{"compound": "Bi (elemental bismuth)", "space_group": "Pmmn, no. 59", "method": "r²SCAN+rVV10", "states at the Fermi level per eV per atom of its element (Bi 6s)": 0.019, "states at the Fermi level per eV per atom of its element (Bi 6p)": 0.16}